Simulation summary

Li3SbO4 (I-43m, No. 217)
functional: DD-RSH-CAM with spin-orbit coupling
computed band gap: 6.47 eV